DFT results

| crystal | space group | method | mean electron effective mass [electron masses] |
|---|---|---|---|
| Mg1 O4 Si1 Zn1 | Imma, No. 74 | AM05 | 0.34 |
| Mg6 S2 Se1 Te3 | P31m, No. 157 | DFT-PBEsol | 0.22 |